DFT results

Q: What does PBEsol give for a sheet of Ga2TeSe?
A: The wavenumber of the lowest-lying optical phonon at the Brillouin zone centre (negative if imaginary) is 51.89 1/cm.

Q: What does PW91 give for SSe2TeZn4 (space group P-42m, no. 111)?
A: The wavenumber of the lowest-lying optical phonon at the Brillouin zone centre (negative if imaginary) is 47.88 1/cm.

Q: What does PBE give for AsGaInP (space group Pmm2, no. 25) (+1.5% biaxial strain in the (001) plane)?
A: The wavenumber of the lowest-lying optical phonon at the Brillouin zone centre (negative if imaginary) is 65.86 1/cm.

Task: estimate the PET-OMAD-S (machine-learned potential) result for NiPtSi2 (space group Pmc2_1, no. 26) (at 10 GPa).
Answer: wavenumber of the lowest-lying optical phonon at the Brillouin zone centre (negative if imaginary) 86.61 1/cm

Task: estimate the Stillinger-Weber (force field) result for a sheet of MoSeTe (+3% uniaxial strain along a shortest lattice vector, other dimensions held).
Answer: wavenumber of the lowest-lying optical phonon at the Brillouin zone centre (negative if imaginary) 136.2 1/cm

Q: What does MACE-MPA-0+D3(BJ) (machine-learned potential) give for Sb3ScSe4Te2 (space group R3m, no. 160)?
A: The wavenumber of the lowest-lying optical phonon at the Brillouin zone centre (negative if imaginary) is 20.27 1/cm.

Task: estimate the r2SCAN result for hexagonal gallium(III) nitride.
Answer: wavenumber of the lowest-lying optical phonon at the Brillouin zone centre (negative if imaginary) 142.4 1/cm, average ε∞ 5.424, zero-frequency electronic refractive index (directional average) 2.329 and signed birefringence (nε − nω) 0.034
Measurements on GaN (P63mc) find an electronic permittivity of 5.35 (hexagonal, 298 K) and a refractive index of 2.29 (300 K, infrared).

Q: What does r2SCAN give for C2SiW (space group P3m1, no. 156)?
A: The wavenumber of the lowest-lying optical phonon at the Brillouin zone centre (negative if imaginary) is 159.2 1/cm.